Calculated properties

compound & symmetry & case & functional & remark & result \\
\hline
monoclinic PtNiPd₄Co₂ & Pm & - & r²SCAN & - & magnetization M 0.80 μ_B/atom \\
tetragonal AlPt₂TiSr & I4̄m2 & Hg_Al, substituted fraction x = 1/5 & PBEsol & - & substitution energy E_sub 1.19 eV \\
rhombohedral Co₆Nb₂Ta₅ & R3̄m & - & r²SCAN & - & cell parameter a 4.935 Å; c lattice constant 26.01 Å; ρ 13.12 g/cm3; average nearest-neighbour interatomic distance 2.540 Å; shortest interatomic distance 2.414 Å \\
NdRu2CP & Cmcm & - & TASK & - & magnetization M 0.68 μ_B/atom \\
tetragonal Ga₄In₄Mg(001) slab & I4/mmm & film thickness 4.7 Å & HSE06 & - & E_vac − E_VBM 4.41 eV \\
monoclinic Zn₂Hg₂S₃Te & Pm & Ga_Zn (site 2 of 4), substituted fraction x = 1/8 & r2SCAN+SOC & - & calculated energy gap between occupied and unoccupied states 0.000 eV \\
triclinic Sn₂Pb₄S₃Se₃ & P1 & Ga_Pb (site 4 of 4), substituted fraction x = 1/8 & LDA & doubtful: it includes the strain energy of another functional's geometry & substitution energy E_sub 0.63 eV \\
tetragonal FeRuMgP₂ & I4̄m2 & Pt_Ru, substituted fraction x = 1/5 & PBEsol & - & density of electronic states g(E) within roughly 0.4 eV on either side of the Fermi level 0.448 states/eV per atom \\
orthorhombic AuYLaSi₃ & Fmmm & neutral Siᵢ, 24-atom supercell & r2SCAN+SOC & - & density of electronic states g(E) within roughly 0.4 eV on either side of the Fermi level 0.307 states/eV per atom \\
Ti2WGa2 & P4/mbm & - & TM & - & cell volume per atom 15.4 Å³/atom \\
triclinic In₂F₃ & P1̄ & - & PBEsol & - & cell parameter a 4.417 Å; length of lattice vector b 5.906 Å; c lattice constant 7.712 Å \\
orthorhombic Mo₃ZrS₈ & Imm2 & - & r2SCAN+rVV10+SOC & - & density of electronic states g(E) within roughly 0.4 eV on either side of the Fermi level 0.264 states/eV per atom \\
tetragonal W₂Ti & I4/mmm & - & HSE06 & doubtful: it includes the strain energy of another functional's geometry & E_f 0.00 eV per atom \\
Li2ZrO3 & Cmmm & (100) surface, 10.5 Å film & LDA & - & electron affinity 2.78 eV \\
Sn3O4 & Pbam & (100) surface, 14.6 Å film & HSE06 & - & calculated E_g (direct) 1.584 eV \\
hexagonal Ga₃La & P6₃/mmc & Si_Ga, substituted fraction x = 1/18 & HSE12s & - & density of electronic states g(E) within roughly 0.4 eV on either side of the Fermi level 0.231 states/eV per atom \\
tetragonal HgBa₂ & I4/mmm & In_Hg, substituted fraction x = 1/9 & rev-vdW-DF2 & - & density of electronic states g(E) within roughly 0.4 eV on either side of the Fermi level 0.921 states/eV per atom \\
tetragonal AlCuCr(101) slab & P4/nmm & film thickness 8.3 Å & WC & doubtful: it includes the strain energy of another functional's geometry & surface energy per unit area 2.38 J/m^2 \\
hexagonal Al₂In₃Ti₃ & P6̄2m & - & MS0 & doubtful: it includes the strain energy of another functional's geometry & E_f -0.27 eV per atom \\
D022 Al₃Ti & - & - & LDA & - & density of electronic states g(E) within roughly 0.4 eV on either side of the Fermi level 0.460 states/eV per atom \\
Bi3Sb3S4Te5 & P1 & Mg substituting for Bi (next to 3 S and 3 Te), 1 in 6 & HSE06+D3(BJ) & - & calculated largest eigenvalue gap in the neighborhood of the Fermi level 0.747 eV; calculated energy gap between occupied and unoccupied states 0.000 eV \\
orthorhombic AlHg₂Cu₅ & Fmmm & - & LDA+SOC & - & calculated electronic band gap 0.00 eV \\
trigonal AlIrBaO₆ & P312 & - & MACE-MPA-0+D3(BJ) (machine-learned potential) & - & incompressibility 92 GPa \\
rhombohedral IrSr₃LiO₆ & R3̄c & Ni_Ir, substituted fraction x = 1/4 & vdW-DF-cx & doubtful: it includes the strain energy of another functional's geometry & substitution energy E_sub 0.47 eV \\
ScBiO4 & P2/c & - & HSE06 & - & calculated electronic band gap 2.79 eV \\
MgY2F8 & C2/m & (001) surface, 8.6 Å film & PBEsol & - & electron affinity 1.38 eV \\
monoclinic Cu₂Ni₇La₃ & C2/m & Ag_Ni (6-fold site), substituted fraction x = 1/21 & PBEsol & - & substitution energy E_sub 0.67 eV \\
Mg3Gd & Fm-3m & (110) surface, 5.1 Å film & LDA (VWN) & not the ground state & density of electronic states g(E) within roughly 0.2 eV on either side of the Fermi level 1.302 states/eV per atom; near-E_F spin polarization -30.69 %; maximum atom-resolved spin moment 6.992 μ_B \\
tetragonal GaCoMo & I4mm & - & PBEsol & - & elastic stiffness constant C12 143.7 GPa; elastic stiffness constant C13 189.2 GPa; elastic stiffness constant C33 258.4 GPa; elastic stiffness constant C44 146.0 GPa; maximum atom-resolved spin moment 0.275 μ_B; Voigt-Reuss-Hill Poisson ratio ν_VRH 0.312 \\
monoclinic Zr₃Hf₂S₇Se₃ & Cm & atomically thin sheet, 2-layer & r2SCAN+D3(BJ) & doubtful & effective mass of electrons 0.50 m0 \\
AgCu2 & Fd-3m & In substituting for Ag, 1 in 8 & r2SCAN+SOC & doubtful & substitution energy E_sub -0.29 eV \\
Sr3MnN3 & P63/m & (0001) surface, 5.2 Å film & HSE06 & doubtful: it includes the strain energy of another functional's geometry & surface energy per unit area 0.65 J/m^2 \\